{"formula": "amorphous-phase Si₄O₅N₂", "case": "reaction Si-O + HF → Si-F + H-O of one molecule with one Si-O bond, at one 1.65 Å bond picked for a low product, with the attacked Si bonded to 2 O and 2 N, and the leaving O to 2 Si at an angle of 91° to the bond, at the transition state", "xc": "r2SCAN+rVV10", "remark": "a learned potential made the glass; the attacked bond doesn't fully break", "Bader charge of the attacked Si [e]": 3.12, "Bader charge of the leaving O [e]": -1.57, "Bader charge of the molecule's F [e]": -0.80, "Bader charge of the transferred H [e]": 0.70}
{"formula": "amorphous SiCN:H with a hydrogen content of 39 at.% (simulation cell Si₃₆N₂₂C₂₈H₅₄)", "case": "reaction Si-CH3 + H2O → Si-OH + CH4 of one molecule with one Si-CH3 bond, at one 1.86 Å bond picked for a low transition state, with the attacked Si bonded to 3 N and 1 C, and the leaving C to 3 H and 1 Si at angles of 109°, 112° and 113° to the bond, before the molecule comes", "xc": "r2SCAN+rVV10", "remark": "the glass is a bond-switching model", "Bader charge of the attacked Si [e]": 3.03, "Bader charge of the leaving C [e]": -0.72}
{"formula": "amorphous-phase Si₂N₂O", "case": "reaction Si-O + HBr → Si-Br + H-O of one molecule with one Si-O bond, after reaction at a single site chosen for low TS energy (bond length 1.62 Å, attacked Si bound to 2 O and 2 N, leaving O bound to 2 Si at 120° to the reacting bond)", "xc": "r2SCAN+rVV10", "remark": "a learned potential made the glass; the attacked bond doesn't fully break", "Bader charge of the attacked Si [e]": 3.09, "Bader charge of the leaving O [e]": -1.59, "Bader charge of the molecule's Br [e]": -0.70, "Bader charge of the transferred H [e]": 0.70}
{"formula": "porous organosilicate glass (SiCOH) with two methyl groups to three Si (modelled as Si27C18O45H54)", "case": "reaction Si-CH3 + H2O → Si-OH + CH4 of one molecule with one Si-CH3 bond, at one 1.83 Å bond picked for a low transition state, with the attacked Si bonded to 3 O and 1 C, and the leaving C to 3 H and 1 Si at angles of 110°, 110° and 112° to the bond, with the molecule beside it, before it reacts", "xc": "r2SCAN+rVV10", "remark": "the glass is a bond-switching model", "Bader charge of the attacked Si [e]": 3.15, "Bader charge of the leaving C [e]": -0.78, "Bader charge of the molecule's O [e]": -1.25, "Bader charge of the transferred H [e]": 0.60}
{"formula": "organosilicate glass (SiCOH) with CH3/Si = 1 (Si₂₂C₂₂O₃₃H₆₆ model)", "case": "reaction Si-CH3 + H2O → Si-OH + CH4 of one molecule with one Si-CH3 bond, before exposure to the molecule, at one typical 1.84 Å bond joining the target Si (neighbors: 3 O, 1 C) to the leaving C (neighbors: 3 H, 1 Si, angles to this bond 109°, 112° and 112°)", "xc": "r2SCAN+rVV10", "remark": "the glass is a bond-switching model", "Bader charge of the attacked Si [e]": 3.15, "Bader charge of the leaving C [e]": -0.77}
{"formula": "amorphous SiC:H dielectric whose H atomic fraction is 42% (represented by Si₄₀C₄₄H₆₀)", "case": "reaction Si-H + H2 → Si-H + H2 of one molecule with one Si-H bond, at one 1.5 Å bond picked as typical, with the attacked Si bonded to 1 H and 3 C, and the leaving H to 1 Si, before the molecule comes", "xc": "r2SCAN+rVV10", "remark": "the glass is a bond-switching model", "Bader charge of the attacked Si [e]": 2.65, "Bader charge of the leaving H [e]": -0.67}
{"formula": "amorphous SiOCN (hydrogen content 11 at.%, cell composition Si₄₀O₄₀N₁₈C₁₀H₁₄)", "case": "reaction Si-O + HF → Si-F + H-O of one molecule with one Si-O bond, molecule-free starting geometry, one bond chosen for a low-lying saddle point: length 1.63 Å, target Si attached to 4 O, departing O attached to 2 Si at 144° relative to the bond", "xc": "r2SCAN+rVV10", "remark": "the glass is a bond-switching model", "Bader charge of the attacked Si [e]": 3.26, "Bader charge of the leaving O [e]": -1.63}
{"formula": "a-SiN:H with 20 at.% H (Si₄₄N₆₂H₂₆ model)", "case": "reaction Si-H + CH3OH → Si-OCH3 + H2 of one molecule with one Si-H bond, at one 1.47 Å bond picked as typical, with the attacked Si bonded to H at 1.47, N at 1.70, N at 1.73 and N at 1.78 Å, and the leaving H to 1 Si, with the molecule beside it, before it reacts", "xc": "r2SCAN+rVV10", "remark": "the glass is a bond-switching model", "Bader charge of the attacked Si [e]": 2.99, "Bader charge of the leaving H [e]": -0.66, "Bader charge of the molecule's O [e]": -1.25, "Bader charge of the transferred H [e]": 0.65}
{"formula": "organosilicate glass (SiCOH) with one methyl group to three Si (modelled as Si30C10O55H30)", "case": "reaction Si-O + HCl → Si-Cl + H-O of one molecule with one Si-O bond, at one 1.62 Å bond picked as typical, with the attacked Si bonded to 4 O, and the leaving O to 2 Si at an angle of 137° to the bond, at the transition state", "xc": "r2SCAN+rVV10", "remark": "the glass is a bond-switching model; the highest of 2 saddles; a higher saddle may lie on the way", "Bader charge of the attacked Si [e]": 3.19, "Bader charge of the leaving O [e]": -1.47, "Bader charge of the molecule's Cl [e]": -0.76, "Bader charge of the transferred H [e]": 0.64}
{"formula": "amorphous organosilica (SiCOH) with a quarter of its siloxane linkages replaced by Si-CH₂-Si (represented by Si₃₂C₁₆O₄₈H₃₂)", "case": "reaction Si-O + H2O → Si-OH + H-O of one molecule with one Si-O bond, product of attack on a representative 1.63 Å Si–O bond, attacked Si initially coordinated by 4 O, leaving O by 2 Si at 144° to that bond", "xc": "r2SCAN+rVV10", "remark": "the glass is a bond-switching model", "Bader charge of the attacked Si [e]": 3.26, "Bader charge of the leaving O [e]": -1.44, "Bader charge of the molecule's O [e]": -1.49, "Bader charge of the transferred H [e]": 0.63}
{"formula": "FSG (SiOF) with 7 at.% F (modeled as Si₃₆F₈O₆₈)", "case": "reaction Si-F + H2O → Si-OH + HF of one molecule with one Si-F bond, at one 1.59 Å bond picked for a low transition state, with the attacked Si bonded to 1 F and 3 O, and the leaving F to 1 Si, with the molecule beside it, before it reacts", "xc": "r2SCAN+rVV10", "remark": "the glass is a bond-switching model", "Bader charge of the attacked Si [e]": 3.28, "Bader charge of the leaving F [e]": -0.85, "Bader charge of the molecule's O [e]": -1.24, "Bader charge of the transferred H [e]": 0.63}
{"formula": "hydrogenated amorphous silicon, with 10% H (modelled as H12Si108)", "case": "reaction Si-H + H2O → Si-OH + H2 of one molecule with one Si-H bond, at one 1.49 Å bond picked as typical, with the attacked Si bonded to H at 1.49, H at 1.49, Si at 2.34 and Si at 2.36 Å, and the leaving H to 1 Si, before the molecule comes", "xc": "r2SCAN+rVV10", "remark": "a learned potential made the glass", "Bader charge of the attacked Si [e]": 1.34, "Bader charge of the leaving H [e]": -0.63}
{"formula": "amorphous-phase SiO₂", "case": "reaction Si-O + H2S → Si-SH + H-O of one molecule with one Si-O bond, one typical site, d(Si–O) = 1.62 Å, ∠Si–O–Si = 142°, attacked Si coordination 4 O, leaving O coordination 2 Si, molecule not yet present", "xc": "r2SCAN+rVV10", "remark": "a learned potential made the glass", "Bader charge of the attacked Si [e]": 3.25, "Bader charge of the leaving O [e]": -1.64}